DFT results

[GGA-PBEsol] wurtzite AlAs [P63mc]: computed VBM–CBM gap = 1.61 eV; vs measured: AlAs (F-43m): band gap 2.15 eV (300 K)
[SCAN] TaNbW₂Se₈ [Pmm2]: computed VBM–CBM gap = 0.00 eV